Simulation summary

gaseous ZrPhCl3, name: trichloro(phenyl)zirconium; G0W0@ωB97X-D3(BJ)//ωB97X-D3(BJ) (remark: not checked against measurements); binding energy of occupied level 7 (counted from the highest, with levels of like energy grouped) 12.9 eV; binding energy of occupied level 8 (counted from the highest, with levels of like energy grouped) 13.1 eV; binding energy of occupied level 9 (counted from the highest, with levels of like energy grouped) 13.9 eV; binding energy of occupied level 10 (counted from the highest, with levels of like energy grouped) 14.8 eV; binding energy of occupied level 11 (counted from the highest, with levels of like energy grouped) 15.3 eV; binding energy of occupied level 12 (counted from the highest, with levels of like energy grouped) 15.8 eV
dimerized Ge(100) (2×1) with a monolayer of H, one on each dimer atom, F atom (in ClFH; bonded to Cl) of reacted ClF3 (split into ClF (on H) and 2 × F (on Ge)), coverage = 0.78/nm2; HSE06 ΔSCF on r2SCAN+rVV10 geometries (remark: not checked against measurements; other products may be lower; less sure, as electrons probably drifted into a level that the hole pulls down); core-level F 1s binding-energy shift (relative to F bonded to Cl in gaseous ClF3, a mean over 3 such atoms) -6.35 eV
reaction SiH3N(CH3)2* → N(CH3)2* + SiH3* on Ru/Si-terminated CsCl-type RuSi(110) precovered with 4.1 N(CH3)2 per nm², surface cell area 0.97 nm²; harmonic transition-state theory on optB88-vdW//rev-vdW-DF2 (remark: the same calculation in rev-vdW-DF2 missed its lab check on clean surfaces' barriers; the surface itself rearranges; the layer rearranges into a higher form than its reference, and a lower one may exist; a pose with a barely broken bond is lower; an adsorbed state may be short-lived; the saddle has no imaginary mode on a rigid slab; may be too fast, as any rise to the separated fragments isn't counted; further bonds break past the saddle); log10 of the forward rate constant in s⁻¹ (200 °C) -6.0; log10 of the forward rate constant in s⁻¹ (300 °C) -3.0; log10 of the forward rate constant in s⁻¹ (400 °C) -0.8
the gas-phase protolysis Rh(EtCp)(cod) + HI → Rh(cod)I + EtCpH, EtCpH: 1-ethylcyclopentadiene, cod: 1,5-cyclooctadiene; ωB97M-V//ωB97X-D3(BJ); Eckart tunneling factor at the highest transition state (100 °C) 1; Eckart tunneling factor at the highest transition state (200 °C) 1; Eckart tunneling factor at the highest transition state (300 °C) 1; Eckart tunneling factor at the highest transition state (400 °C) 1
2H-WSe2 in P63/mmc, O on Se's site next to P on Se's site, 2H polytype, at the measured lattice, charge 0, C1 symmetry, local vibrational mode: the 7th highest of 7, mostly of atoms other than the defect's O and P, in a phonon gap; r2SCAN (remark: its lab check passed, but had no case like this); harmonic wavenumber 158 cm-1
bare Pd(111), surface Pd atom (bonded to 9 Pd, and to O of the adsorbate; 0.1 Å above the adsorbate-free surface's top heavy atom) beside intact adsorbed MeOH, coverage 0.95 per nm²; r2SCAN ΔSCF on r2SCAN+rVV10 geometries; core-level Pd 3d5/2 binding energy (from the Fermi level, calibrated to one measured line) 334.97 eV; core-level Pd 3d5/2 binding-energy shift (relative to the substrate's own line) -0.11 eV; initial-state part of the Pd 3d5/2 shift (relative to the substrate's own line) -0.09 eV; final-state (screening) part of the Pd 3d5/2 shift (relative to the substrate's own line) -0.02 eV
Al on In's site with added H near the interface of amorphous Al2O3 on amorphous In3GaZn2O8, 0.1 Å into the amorphous Al2O3 from interface 1; r2SCAN (remark: one site in one model; one charge is only metastable; the glass itself may hold the carrier; includes a wider rearrangement of the stack; the same calculation in HSE06 missed its lab check); transition level above valence band of amorphous In3GaZn2O8 (+2/+1) -0.45 eV
aqueous-phase acidic hydrolysis of the silicon–nitrogen bond by H₃O⁺ in silicon nitride modeled as the Si(NH₂)₃-NH₂ cluster, plus 4 explicit H2O, etchant conc. 1 M, proceeding associatively on a path other than the lowest found; PBE0-D3(BJ)/SMD//B3LYP-D4 (remark: this method missed its lab check; a structure keeps a stray imaginary mode; ωB97M-V's Si-N barriers are far below those from measured etch rates); Gibbs energy barrier at 25 °C (largest rise from the reactants or any minimum reached first) 39.7 kJ/mol
dissociation of adsorbed MoO₂Br₂ into MoOBr₂* and O* on Si-terminated MoSi₂(112) (tetragonal phase) bearing 6.5 CH₃ per nm², surface cell area 1.24 nm²; r2SCAN+rVV10//rev-vdW-DF2 (remark: the same calculation in rev-vdW-DF2 missed its lab check on clean surfaces' barriers; the surface itself rearranges; the layer rearranges into a higher form than its reference, and a lower one may exist; it may split as it lands; the layer has a lower arrangement that the search missed; the saddle has no imaginary mode on a rigid slab; may include a further rebuilding of the surface); activation barrier from the adsorbed reactant 0.21 eV
gaseous P(NHMe)3, name: tris(methylamino)phosphine; binary-encounter-Bethe (BEB) theory on G0W0 levels//ωB97X-D3(BJ) (remark: not checked against measurements); electron energy at the peak of the ionization cross section 72 eV
a free-standing (0001) film of 7 cation layers cut from wurtzite (P63mc) AlN, 2×2 cell, with 3 × (OH⁻ added on the positive face and H⁺ added on the negative face), doped with 1 Lu for Al per 33 Å² cell, dopants in the outermost cation layer at the polarization's positive face; one-shot HSE06 on r2SCAN+rVV10 orbitals and geometries (remark: not checked against measurements; includes a lasting rearrangement of the host); solution energy (taking up rock-salt LuN and giving off wurtzite AlN) -1.074 eV per Lu
amorphous In-Ga-Zn oxide (In:Ga:Zn = 4:1:1), O atom (bonded to 2 In and 1 Ga; 2.92 Å from the defect) at an O vacancy holding one H (charge +1; as H on metal; the missing O was bonded to 2 In, 1 Ga and 1 Zn; nearest metals Ga at 1.6 Å, Zn at 2.1 Å, In at 2.4 Å, In at 2.5 Å and Ga at 3.2 Å); HSE06 on r2SCAN geometries (remark: such values missed their lab check; a learned potential made the glass); quadrupole coupling C_Q of ¹⁷O 5.52 MHz
gas-phase reaction AuMe3(CNMe) → AuMe3 + CNMe, CNMe: methyl isocyanide; ωB97M-V//PBE0-D3(BJ) (remark: this method missed its lab check); Gibbs energy of reaction at 500 K and 1 bar 53 kJ/mol; Gibbs energy of reaction at 700 K and 1 bar 21 kJ/mol
In-Ga-Zn oxide (amorphous, 2:1:2 metal atomic ratio), Zn atom (bonded to 4 O; to 5 O without the defect; 2.80 Å from the defect) at an O vacancy (charge +2; the missing O was bonded to 2 In and 1 Zn; nearest metals In at 1.7 Å, In at 2.4 Å, Zn at 2.8 Å, Ga at 3.1 Å and Zn at 3.5 Å); r2SCAN (remark: such values missed their lab check; a learned potential made the glass); quadrupole coupling C_Q of ⁶⁷Zn 11.3 MHz; field-gradient asymmetry η 0.80
wurtzite ZnO with Na on 4.17% of the cation sites and B on 4.17% of the cation sites, stress-free, one quasi-random Zn44Na2B2O48 cell, uniform polarization reversal through the layered hexagonal structure; r2SCAN+rVV10 (remark: not checked against measurements); switching barrier 125.4 meV per formula unit; energy of the reversed state relative to the start, with the dopants left in place -0.1 meV per formula unit; spontaneous polarization (half the charge switched along c) 87.4 μC/cm²
Ge on Si's site near the interface of HfO2/SiO2 on Si(001), 1.2 Å into the amorphous SiO2 from interface 2, the first interface of SiO2 with HfO2, at a site bonded to 4 O; HSE06 (remark: one site in one model; shallow levels aren't counted; includes a wider rearrangement of the stack); stable charge with the Fermi level at the VBM of Si 0.00 e; stable charge with the Fermi level at the CBM of Si -2 e
PF₃(a) → PF₂(a) + F(a) on CoSi₂(110)-Co/Si; harmonic transition-state theory on r2SCAN+rVV10//rev-vdW-DF2 (remark: the same calculation in rev-vdW-DF2 missed its lab check on barriers); log10 of the forward rate constant in s⁻¹ (200 °C) 3.0; log10 of the forward rate constant in s⁻¹ (300 °C) 4.7; log10 of the forward rate constant in s⁻¹ (400 °C) 5.9; log10 of the backward rate constant in s⁻¹ (300 °C, per site at unit coverages) 4.6; log10 of the reaction probability per collision from the gas (300 °C) 0.0
pristine silver (111) substrate, surface Ag atom (bonded to 9 Ag, and to Mo of the adsorbate; 0.2 Å below the adsorbate-free surface's top heavy atom) beside the adsorbed product of the step MoCl5 → MoCl4* + Cl*, coverage = 0.87/nm2; RPBE ΔSCF on r2SCAN+rVV10 geometries (remark: its lab check passed, but had no case like this; may be in another magnetic state; the product may have lower forms); core-level Ag 3d5/2 binding energy (from the Fermi level, calibrated to one measured line) 367.34 eV; core-level Ag 3d5/2 binding-energy shift (relative to the substrate's own line) -0.97 eV
isolated slab with 6 metal-atom layers built from bulk ferroelectric Pca21 HfO₂ in the (010) orientation, spontaneous polarization along c, 2×1 cell, bare surfaces, 1 Hf replaced by Si per 53 Å² cell, dopants at the slab centre; r2SCAN+rVV10 (remark: not checked against measurements); solution energy (taking up α-cristobalite and giving off monoclinic HfO2) 1.007 eV per Si
Sc/V co-substituted Pca2₁ HfO₂ (Sc on 3.12% of cation sites, V on 3.12% of cation sites), 0 GPa, Hf₃₀ScVO₆₄ quasirandom supercell, single configuration, single domain, 1-axis on the long axis, 3-axis on the polarization vector as defined from cubic fluorite; r2SCAN+rVV10 (remark: not checked against measurements); elastic constant C11 349 GPa; elastic constant C22 396 GPa; elastic constant C33 394 GPa; elastic constant C23 126 GPa; elastic constant C13 100 GPa; elastic constant C12 129 GPa
In-Ga-Zn oxide (amorphous, 10:1:1 metal atomic ratio), O atom (bonded to 3 In at 2.06 to 2.11 Å), non-defective cell, melt-quench realization 7; r2SCAN with semicore states (remark: such values missed their lab check; a learned potential made the glass); quadrupole coupling C_Q of ¹⁷O 3.40 MHz
bare W(110), band of the C-H stretch of CH bonded to two C and W (the highest in wavenumber of 3 such; 2 modes per cell) at the reacting site after the step aniline → NHPh* + H* (aniline dissociates at a bond to H), 1.1 nm² cell; rev-vdW-DF2 (remark: the product may have lower forms); mean length of the stretching bonds 1.093 Å
gaseous NiH(dmamp), name: (1-dimethylamino-2-methyl-2-propoxo)hydridonickel; G0W0@ωB97X-D3(BJ)//ωB97X-D3(BJ) (remark: not checked against measurements); binding energy of occupied level 43 (counted from the highest, with levels of like energy grouped) 29.8 eV
wurtzite AlN in P63mc, Li on Al's site, charge +1, spin 3/2, about C3v symmetry, nucleus: N with 4 Al at 1.88 to 1.90 Å, 2.93 Å from the atom with the most spin, mean of 6 alike; HSE06; net p spin on the atom (in its PAW sphere) 0.033 electrons
beta-Ga2O3 in C2/m, Bi on Ga's site, on the Ga site with 6 O neighbours at a mean 2.00 Å, net spin 1 μB at charge +1 and 0 μB at charge 0; DD-r2SCAN (remark: such values missed their lab check); emission width at 0 K (electron capture at charge +1) 0.57 eV
near-interfacial V_O in an amorphous Y₂O₃/SiO₂ bilayer, both layers amorphous, layer: amorphous SiO₂, distance from interface 1: 5.6 Å, bonded atoms: 2 Si; TASK (remark: one site in one model; shallow levels aren't counted; includes a wider rearrangement of the stack); stable charge with the Fermi level at the VBM of amorphous Y2O3 2 e; stable charge with the Fermi level at the CBM of amorphous Y2O3 0.00 e
In-Ga-Zn oxide (amorphous, 1:3:6 metal atomic ratio), O atom (of those within 4 Å) whose 1s level changes most at an O vacancy holding one H (charge +1); r2SCAN ΔSCF (remark: not checked against measurements; a learned potential made the glass; some sites include a lasting rearrangement of the glass); scatter (1σ) of the core-level O 1s binding-energy shift (over 24 sites) 0.40 eV
hexagonal lanthanum sesquioxide, C-for-O substitution, total magnetic moment 1 μB for q = +5 and 0 μB for q = +4, metastable configuration at q = +5; HSE06 (remark: it has rearranged away from the named sites; one charge is never the lowest (negative U); an unsure charge correction; the host also self-traps holes; from an extrapolated curve; such barriers missed their lab check, and real ones can be far lower); Marcus capture barrier (hole capture at charge +4) 0.15 eV
β-Si₃N₄ (0001) facet functionalized with NH₂ at 6.0/nm² and NH at 6.0/nm², N atom (in a molecule with no bond to the surface; bonded to H, C and Si; one of 2 alike) of intact adsorbed SiH2(NHtBu)2, coverage = 0.67/nm2; HSE06 ΔSCF on r2SCAN+rVV10 geometries (remark: its lab check passed, but had no case like this); core-level N 1s binding energy (from the vacuum level of the adsorbate-free surface, calibrated to one measured line) 402.20 eV; core-level N 1s binding-energy shift (relative to the substrate's own line) 1.76 eV
non-crystalline SiO₂ with 1 mol of OH per 6 mol of Si (simulation cell Si₃₆O₇₅H₆), reaction Si-O + CH3OH → Si-OCH3 + H-O of one molecule with one Si-O bond, molecule-free starting geometry, one bond chosen for a low-lying saddle point: length 1.63 Å, target Si attached to 4 O, departing O attached to 2 Si at 136° relative to the bond; r2SCAN+rVV10 (remark: the glass is a bond-switching model); Bader charge of the attacked Si 3.26 e; Bader charge of the leaving O -1.62 e
BBr₂(ads) → BBr(ads) + Br(ads) on the Mo(111) surface; harmonic transition-state theory on RPBE//rev-vdW-DF2 (remark: no saddle was found on the path; a reactant or product has no intact minimum; further bonds break past the saddle); log10 of the forward rate constant in s⁻¹ (200 °C) 13.0; log10 of the forward rate constant in s⁻¹ (300 °C) 13.1; log10 of the forward rate constant in s⁻¹ (400 °C) 13.1
gaseous Sn(NH2)4, name: tetraamidotin; G0W0@ωB97X-D3(BJ)//ωB97X-D3(BJ) (remark: not checked against measurements); binding energy of occupied level 2 (counted from the highest, with levels of like energy grouped) 10.2 eV; binding energy of occupied level 3 (counted from the highest, with levels of like energy grouped) 10.8 eV; binding energy of occupied level 4 (counted from the highest, with levels of like energy grouped) 12.1 eV; binding energy of occupied level 5 (counted from the highest, with levels of like energy grouped) 13.3 eV; binding energy of occupied level 6 (counted from the highest, with levels of like energy grouped) 15.9 eV; binding energy of occupied level 7 (counted from the highest, with levels of like energy grouped) 16.3 eV